DFT results

With HSE06 on r2SCAN geometries, we obtain for an O atom (bonded to 2 Ga and 1 Zn; 2.33 Å from the defect) at an O vacancy holding one H (charge +1; as H on metal; the missing O was bonded to 2 Ga and 1 Zn; nearest metals Ga at 1.8 Å, Ga at 2.0 Å, Zn at 2.7 Å, Zn at 2.9 Å and Zn at 3.2 Å) in a-InGaZnO<sub>4</sub> model prepared by cooling at 3 K/ps (remark: such values missed their lab check; a learned potential made the glass; the sign means little, as η is near 1) a quadrupole coupling C_Q of ¹⁷O of 5.66 MHz.